Simulation summary

| Compound | Case | Method | Remark | Removal energy at the easiest site found, with any ligands taken from the surface [eV] |
|---|---|---|---|---|
| Si(110) with one H on every top Si atom after H→Cl exchange of 4.8 per nm² | removal of one surface atom as SiCl(g), 1.25 nm² slab cell | r2SCAN+rVV10 | not checked against measurements; an upper bound | 5.55 |
| initially bare Mo(100), after adsorbing 5.1 S per nm² | removal of one surface atom as Mo(g), 0.79 nm² cell | RPBE//r2SCAN+rVV10 | not checked against measurements; an upper bound; r2SCAN+rVV10's magnetism here may be an artefact | 6.01 |
| hydroxylated anatase TiO2(001) with 4.7 singly coordinated OH per nm², after adsorbing 4.7 HCl per nm² | removal of one surface atom as H2O(g), 1.28 nm² slab cell | r2SCAN+rVV10 | not checked against measurements; an upper bound | 1.38 |
| AlN(10-10), with one NH2 on each top Al and one H on each top N, after adsorbing 1.1 HCl per nm² | removal of one surface atom as NH3(g), 0.93 nm² cell | RPBE//r2SCAN+rVV10 | not checked against measurements; an upper bound | 0.13 |